Simulation summary

According to HSE06, a (10-10)-oriented surface of rhombohedral Ag<sub>3</sub>Ca<sub>4</sub>Rh [R-3m] (4.4 Å film) has a work function of 2.62 eV.
At the r2SCAN level, a (100)-oriented surface of monoclinic P<sub>3</sub>Tc<sub>2</sub> [C2/m] (5.1 Å film) shows a work function of 4.99 eV.
At the PBEsol level, the (100) surface of Pu2Pt2In [P4/mbm] (11.3 Å film) (remark: not the ground state) shows a work function of 3.22 eV.
At the r2SCAN level, Ta at the Mo position (TaMo) (site 3 of 3) in a sheet of ordered W<sub>0.4</sub>Mo<sub>0.6</sub>Se<sub>2</sub> (11.1% Ta) shows a work function of 5.52 eV.
According to PBEsol, a (10-10)-oriented surface of trigonal ordered LaPd<sub>2</sub>In<sub>0.5</sub>Al<sub>0.5</sub> [P-3m1] (7.8 Å film) has a work function of 3.44 eV.
According to v2-sregTM, a (110)-oriented surface of cubic In<sub>2</sub>Ir [Fm-3m] (11.2 Å film) has a work function of 4.38 eV.
According to HSE06, a (10-10)-oriented surface of hexagonal IrLa<sub>3</sub>Ni<sub>2</sub>Zn<sub>3</sub> [P-62m] (18.5 Å film) has a work function of 2.60 eV.
At the r2SCAN level, a (100)-cut slab of Fe<sub>5</sub>Pd<sub>2</sub>Pt<sub>5</sub> (about 12 Å thick (on the ordered crystal's own axes), with Mn for the outermost Fe) shows a work function of 4.67 eV.
At the BLYP level, the (110) surface of NbMo2 [I4/mmm] (9.0 Å film) shows a work function of 3.64 eV.
According to PBEsol, a (11-20)-oriented surface of rhombohedral Co<sub>2</sub>FeNi [R3m] (3.7 Å film) has a work function of 4.45 eV.
At the r2SCAN level, the (010) surface of Rh5Sn [Cmmm] (11.6 Å film) shows a work function of 4.87 eV.
According to HISS, a (010)-oriented surface of orthorhombic Pt<sub>6</sub>Zn<sub>5</sub>Zr [Cmmm] (18.0 Å film) has a work function of 4.59 eV.
At the PBEsol level, the (100) surface of LaAu2ZnAl [I-4m2] (4.2 Å film) shows a work function of 3.97 eV.
At the r2SCAN level, the (100) surface of Ca2Zn3 [P4/mbm] (7.0 Å film) shows a work function of 2.60 eV.
According to r2SCAN, the (001) surface of FeCoNi3 [Cmcm] (3.5 Å film) has a work function of 4.67 eV.
At the r2SCAN level, a (110)-oriented surface of tetragonal AlMnPt<sub>2</sub> [P4/mmm] (8.0 Å film) (remark: not the ground state) shows a work function of 4.64 eV.
According to r2SCAN+rVV10, a (11-20)-oriented surface of rhombohedral CoGe<sub>2</sub>PdSi<sub>2</sub> [R3m] (7.9 Å film) has a work function of 4.94 eV.
According to r2SCAN, a (110)-oriented surface of tetragonal Ag<sub>7</sub>Cu<sub>3</sub> [P4/mmm] (8.1 Å film) has a work function of 4.23 eV.
According to PBEsol, a (010)-oriented surface of monoclinic Ca<sub>2</sub>Fe<sub>2</sub>Ge<sub>2</sub>N [C2/m] (5.9 Å film) has a work function of 3.78 eV.
According to mBEEF, a (11-20)-oriented surface of rhombohedral CHfSZr [R3m] (10.1 Å film) has a work function of 3.61 eV.
According to r2SCAN+SOC, the (101) surface of PdZnIn4 [P4/mmm] (11.1 Å film) has a work function of 4.17 eV.
At the r2SCAN level, a (100)-oriented surface of tetragonal Ge<sub>2</sub>Ni<sub>2</sub>Yb [I4/mmm] (8.0 Å film) shows a work function of 4.21 eV.
At the EV93 level, the (11-20) surface of Sc4SnBiN2 [P-6m2] (8.3 Å film) shows a work function of 3.11 eV.
According to r2SCAN+D3(BJ), a two-dimensional (2D) nanosheet of rhombohedral AsP [R-3m] (3 layers) (remark: doubtful) has a work function of 3.91 eV.
According to HSE06, a (001)-oriented surface of orthorhombic CuHf<sub>6</sub>Zn<sub>5</sub> [Immm] (13.8 Å film) has a work function of 4.42 eV.
At the r2SCAN level, the (010) surface of Sc2FeSi2 [C2/m] (7.9 Å film) shows a work function of 4.02 eV.
According to vdW-DF, a (11-20)-oriented surface of trigonal ordered Ba<sub>0.5</sub>Ca<sub>0.5</sub>PtGa [P-3m1] (8.8 Å film) has a work function of 2.55 eV.
According to PBEsol, a (100)-oriented surface of tetragonal In<sub>5</sub>Ni<sub>2</sub>Zr [I4/mmm] (4.3 Å film) has a work function of 4.18 eV.
At the PBEsol level, a (10-10)-oriented surface of trigonal IrPt<sub>2</sub> [P-3m1] (21.5 Å film) shows a work function of 5.59 eV.
According to HSE06, a (100)-oriented surface of tetragonal GeNSc<sub>3</sub> [P4/mbm] (6.1 Å film) has a work function of 2.77 eV.
According to PBEsol, a (100)-cut slab of Si<sub>2</sub>V<sub>2</sub>W (about 10 Å thick (on the ordered crystal's own axes), with Ta for the outermost V) has a work function of 4.45 eV.
At the r2SCAN level, a (001)-oriented surface of monoclinic Cu<sub>2</sub>In<sub>5</sub>Sr [C2/m] (4.0 Å film) shows a work function of 4.17 eV.